First-principles data

| compound | symmetry | method | remark | result |
|---|---|---|---|---|
| AuInSn | Cm, No. 8 | r2SCAN+rVV10 | - | density of states within about 0.2 eV of the Fermi energy 0.304 states/eV per atom |
| HfNiSi4 | R-3m, No. 166 | PBEsol | - | density of states within about 0.2 eV of the Fermi energy 0.321 states/eV per atom |
| BiSc2InN4 | P4/mmm, No. 123 | PBEsol | - | density of states within about 0.2 eV of the Fermi energy 0.130 states/eV per atom; GH 99.37 GPa; modulus of elasticity (Hill average) 249.2 GPa; elastic constant C11 320.5 GPa; elastic constant C12 99.56 GPa; elastic constant C13 97.37 GPa |
| P | Cmce, No. 64 | r2SCAN+D3(BJ) | doubtful: it relaxed to a cell whose proportions differ from the given one's by over 8% | density of states within about 0.2 eV of the Fermi energy 0.012 states/eV per atom |